First-principles data

When monoclinic KS2Sb in C2/c, No. 15 is calculated with r2SCAN+rVV10, the highest phonon frequency is 346 cm-1, the highest longitudinal phonon frequency at gamma is 346 cm-1, the mean phonon frequency is 162 cm-1, the Debye temperature of the mean phonon frequency is 311 K, the widest phonon gap is 27 cm-1 and the zero point energy is 30.1 meV/atom.

We ran DFT-r2SCAN on hexagonal potassium hexafluorogermanate in P63mc, No. 186 and found that its strongest Raman line is 611 cm-1, its strongest Raman line percent of area is 64, its strongest Raman line efficiency is 34 ×10⁻⁹ per cm per sr, its total Raman efficiency is 53 ×10⁻⁹ per cm per sr and its mean electronic permittivity is 1.99.

We ran DFT-r2SCAN on orthorhombic FO2Ru in Pnna, No. 52 (T = 300 K) and found that its cubic forces at classical thermal displacements percent of harmonic is 17, its four phonon percent of heat carrying phonons scattering is 13 and its tunnelling percent of conductivity is 3.

When triclinic Lu4O12Zr3 in P-1, No. 2 (T = 300 K) is calculated with DFT-r2SCAN, the median free path (heat carriers) is 55 nm, the median speed (heat carriers) is 3.0 km/s and the median lifetime (heat carriers) is 15 ps.

When Gd2Hf2O5S2 in I4/mmm (at 300 K) is calculated with DFT-r2SCAN, the median free path (heat carriers) is 50 nm, the median speed (heat carriers) is 2.6 km/s and the median lifetime (heat carriers) is 17 ps.

When Ge in P43212 is calculated with DFT-r2SCAN, the refractive indices for light polarised (across c) is 5.327 and the refractive indices for light polarised (along c) is 4.692. Experimentally, Ge (Fd-3m) has a refractive index of 4.02 (at 400 nm). Experimentally, Ge (diamond, Fd-3m) has a refractive index of 4 (300 K).

When mobile electrons in rhombohedral F6IrSc in R-3, No. 148 is calculated with HSE06 with spin–orbit coupling, the Seebeck coefficient at 600 K (doping 1e+18 per cm³) is -791 μV/K, the Seebeck coefficient at 600 K (doping 1e+19 per cm³) is -592 μV/K, the Seebeck coefficient at 600 K (doping 1e+20 per cm³) is -394 μV/K and the Seebeck coefficient at 600 K (doping 1e+21 per cm³) is -196 μV/K.

We ran DFT-r2SCAN on trigonal ordered Ge0.25Si0.75O2 in P3221, No. 154 and found that its Frohlich coupling (hole) is 9.0 and its Frohlich coupling (electron) is 1.8.